Computed values

triclinic Pb$_{8}$Fe$_{3}$F$_{24}$ (P-1) / r²SCAN+U / opposite-spin valence band edge below the VBM: 1.81 eV / opposite-spin CBM relative to the overall CBM: 1.83 eV
KAg2SbS3 (P-1) / r2SCAN / electron effective mass in a direction tilted 14 degrees from the perpendicular to the ab plane: 0.86 m0 / electron effective mass at 16° from [110]: 2.5 m0 / electron effective mass at 9° from [1−10]: 7.3 m0
orthorhombic LaMgAuAl$_{2}$ (Imm2) / r2SCAN / volume per atom: 22.1 Å^3/atom
tetragonal MgTi$_{2}$Mo (P4/mmm) / r2SCAN / spectral position of the reflectivity minimum: 470 nm / R at the reflectance dip: 49 %
monoclinic Ba$_{3}$Sn$_{2}$S$_{7}$ (P2$_{1}$/c) / r²SCAN+rVV10 shifted to the HSE06 gap / principal refractive index at 589 nm (axis inclined 7° to c): 2.33 / real part of the refractive index for E ∥ b at 589 nm: 2.34 / refractive index nearly perpendicular to (100) at a wavelength of 589 nm: 2.38
tetragonal Sc$_{2}$ZrGa (P4/mmm) / r2SCAN / Re(ε) at 633 nm: -1.3 / imaginary dielectric function ε$_{2}$(633 nm): 20
rhombohedral Cu$_{2}$Cr$_{3}$TiSe$_{8}$ (R-3m) / r2SCAN / V$_{zz}$ at the Cu nucleus: -0.58 ×10²¹ V/m² / quadrupole asymmetry parameter for copper: 0.00 / size of the Cu NMR quadrupolar coupling C$_{Q}$: 3.06 MHz / highest-frequency Cu NQR line: 1.53 MHz / V$_{zz}$ at the Cr nucleus: 1.23 ×10²¹ V/m² / quadrupole asymmetry parameter for chromium: 0.15
tetragonal Y$_{2}$MnIr$_{4}$Si$_{3}$ (P-4m2) / r²SCAN + SOC / m$_{orb}$(Mn) for M ∥ c: 0.011 Bohr magnetons / orbital moment μ$_{L}$ of Mn with magnetisation parallel to [110]: 0.013 Bohr magnetons
monoclinic AgAlTeSe (Cc) / r²SCAN+rVV10 / mean Bader basin volume V$_{Bader}$ of Ag: 24.0 Å^3 / mean Bader basin volume V$_{Bader}$ of Al: 7.3 Å^3 / mean Bader basin volume V$_{Bader}$ of Te: 42.5 Å^3 / mean Bader basin volume V$_{Bader}$ of Se: 34.8 Å^3
tetragonal ScCo$_{4}$Si$_{2}$ (P4$_{2}$/mnm) / r2SCAN / ω$_{p}$: 2.97 eV / √⟨v_F²⟩: 2.56 ×10⁵ m/s / figure of merit ρ$_{0λ}$: 17.4 ×10⁻¹⁶ Ω m² / minimum unscreened plasma frequency: 2.70 eV / plasma frequency along the direction where it is highest: 3.44 eV / ρ × λ (best axis): 13.7 ×10⁻¹⁶ Ω m²
CeOsSi3 (I4mm) / r2SCAN / mean Bader basin volume V$_{Bader}$ of Ce: 19.3 Å^3 / mean Bader basin volume V$_{Bader}$ of Os: 24.5 Å^3 / mean Bader basin volume V$_{Bader}$ of Si: 14.9 Å^3
orthorhombic La$_{6}$Ni$_{2}$Al (Immm) / r2SCAN / occupation n_3p per Al atom: 2.1 / Al 3p-band center vs. E$_{F}$ (occupied states): -1.47 eV